Simulation summary

| compound | space group | case | theory | remark | result |
|---|---|---|---|---|---|
| Ge5Si2C9 | P1, #1 | point defect Sb_Ge (site 2 of 5), 1 out of 15 | DFT (PBEsol) | - | mean density of states in a window of roughly ±0.4 eV centred on EF 0.161 states/eV per atom |
| Hf3NbCN2(0 1 0) surface | Imm2, #44 | slab thickness = 9.0 Å | PET-MAD-S 1.6 (machine-learned potential) | - | specific surface energy 1.8 J m-2 |
| Pd5Ge(1 1 0) surface | C2/m, #12 | slab thickness = 13.3 Å | r2SCAN meta-GGA | - | average nearest-neighbour interatomic distance 2.484 Å; separation of the film's two opposite outermost atomic planes 11.56 Å; minimum interatomic distance 2.408 Å |
| Sb2SeTe2 | P-1 | neutral Sb-on-Te antisite (site 1 of 3), 30-atom cell, from the pure elements | rev-vdW-DF2 | doubtful: it includes the strain energy of another functional's geometry | formation energy 0.8 eV |
| Ru2FeAl | R-3m, #166 | point defect Au_Ru, 1 out of 16 | HSE06 hybrid DFT | - | substitution energy E_sub 0.1 eV |
| BaSrBiF2(1 0 0) surface | I4mm, #107 | slab thickness = 4.1 Å | r2SCAN meta-GGA | doubtful | mean density of states in a window of roughly ±0.2 eV centred on EF 0.414 states/eV per atom |
| SnSiTe3 | P-31m, #162 | sheet, thickness of 2 layers | r2SCAN+rVV10 | - | mean density of states in a window of roughly ±0.2 eV centred on EF 0.349 states/eV per atom |
| Zr2Ni3CuGa2 | P3m1, #156 | - | r2SCAN meta-GGA | - | unit-cell parameter a 4.095 Å; cell length c 8.031 Å; theoretical density 7.996 g/cm3; average nearest-neighbour interatomic distance 2.502 Å; minimum interatomic distance 2.418 Å |
| SnGe2Si7 | Imm2, #44 | - | r2SCAN50 | - | calculated largest energy gap near the Fermi level 2.819 eV; calculated electronic gap between occupied and empty levels 2.819 eV |
| Zr3TiW2Si4 | Amm2 | - | PBEsol+DMFT | - | calculated energy band gap 0.0 eV |
| BaCaCdAsBi(1 0 0) surface | Cmc21, #36 | slab thickness = 9.1 Å | r2SCAN meta-GGA | - | calculated minimum direct band gap 0.879 eV |
| Pd4In3 | R-3, #148 | point defect Sn_In, 1 out of 12 | r2SCAN meta-GGA | - | unit-cell parameter a 12.23 Å; cell length c 5.583 Å; mean dopant-site bond length (CN = 14) 3.027 Å; lattice volume change on a per-atom basis 0.393 % |
| Ag4TeO5 | I4/m | (001) surface, 5.9 Å film | HSE06 hybrid DFT | doubtful: this k-mesh is coarse for a metal | electron affinity (EA) 4.7 eV |
| U2Ni2Sn | P4/mbm, #127 | - | DFT (PBEsol) | - | V/N 18 A^3/atom |
| LaIrCoO6 | P312, #149 | neutral point defect Ir_i, supercell size: 27 atoms | r2SCAN meta-GGA | - | spin polarisation of the electronic states near the Fermi level -40.56 %; net magnetic moment of the simulation cell (spin only) 6 μ_B; largest atomic spin magnetic moment 0.789 μ_B |
| Sr5Ga2 | C2/c, #15 | - | DFT (PBEsol) | - | mean density of states in a window of roughly ±0.4 eV centred on EF 1.064 states/eV per atom; arithmetic mean of the Voigt and Reuss shear moduli 8.88 GPa; E_Hill 23.11 GPa; ν (Hill average) 0.302; longitudinal sound velocity vl (polycrystalline) 2.975 km/s; polycrystalline shear wave velocity 1.584 km/s |
| AgAsO3 | C2/m, #12 | - | DFT (PBEsol) | doubtful: the gap is so narrow that the bands may be inverted | CBM effective mass 0.23 m_e |
| CuZnCdInS4 | I-4, #82 | - | r2SCAN meta-GGA | - | arithmetic mean of the Voigt and Reuss shear moduli 25.82 GPa; E_Hill 69.14 GPa; largest normal-mode wavenumber at the simulation cell's Brillouin-zone center 321.7 1/cm; ΔH_mix relative to CuCd2InS4 (I-42m) and CuZn2InS4 (I-42m) -0.162 meV atom⁻¹; ν (Hill average) 0.339; longitudinal sound velocity vl (polycrystalline) 4.782 km/s |
| Hf4Co7Ge6 | Im-3m | W substituting for Co (6-fold site), 1 in 14 | HSE06 hybrid DFT | - | substitution energy E_sub -0.2 eV |
| Ti2Sn2SSe7 | P3m1 | - | HSE06+D3(BJ) | - | calculated largest energy gap near the Fermi level 0.578 eV; calculated electronic gap between occupied and empty levels 0.578 eV |
| Co2NiTe6 | P-31m | sheet, 2 layers | HISS+SOC | - | calculated energy band gap 0.0 eV |
| LaRh2NiGa4 | R-3m, #166 | - | r2SCAN meta-GGA | - | mean density of states in a window of roughly ±0.4 eV centred on EF 0.440 states/eV per atom |
| HgTeSe2 | C2/m, #12 | neutral point defect Hg_Te, 36-atom supercell, referenced to the pure elements | r2SCAN+D3(BJ) | - | formation energy -0.2 eV |
| Ge3Se2O4 | P1, #1 | - | HSE06 hybrid DFT | - | mean bond length at the Se site for 2-fold coordination 2.340 Å |
| Cu2CrS4 | P-42m | - | DFT-LDA | - | calculated energy band gap 0.3 eV |
| CaMnIn4Se8 | R3m, #160 | point defect Ga_In (6-fold site), 1 out of 8 | HSE06 hybrid DFT | - | mean density of states in a window of roughly ±0.4 eV centred on EF 0.062 states/eV per atom; spin polarisation of the electronic states near the Fermi level 92.90 %; largest atomic spin magnetic moment 4.503 μ_B |
| Mg4Y3Cu2 | - | (001) film, about 8 Å thick (on the ordered crystal's own axes), with Sc for the outermost Y | r2SCAN meta-GGA | doubtful | mean density of states in a window of roughly ±0.2 eV centred on EF 0.704 states/eV per atom |
| SrAg8Ga4 | P-1 | Li substituting for Ag (10-fold site), 1 in 16 | r2SCAN+D4 | - | mean density of states in a window of roughly ±0.4 eV centred on EF 0.288 states/eV per atom |
| Cu2ZnSiSSe3 | P1, #1 | - | optB86b-vdW | - | calculated largest energy gap near the Fermi level 0.617 eV; calculated electronic gap between occupied and empty levels 0.617 eV |
| In3Al2P3Sb2(0 1 0) surface | Cm, #8 | slab thickness = 8.4 Å | HSEsol | doubtful: it includes the strain energy of another functional's geometry | specific surface energy 0.6 J m-2 |
| Ba2Mg2Sb2O | P63/mmc, #194 | neutral point defect V_Ba (6-fold site), 42-atom supercell, referenced to the pure elements | MACE-MPA-0 (machine-learned potential) | - | formation energy 3.4 eV |
| HfTiBr6 | P-31m, #162 | - | r2SCAN meta-GGA | doubtful: the run may have ended in a false, metastable or unconverged electronic or spin state | mean density of states in a window of roughly ±0.4 eV centred on EF 0.414 states/eV per atom; spin polarisation of the electronic states near the Fermi level 68.28 %; largest atomic spin magnetic moment 0.831 μ_B |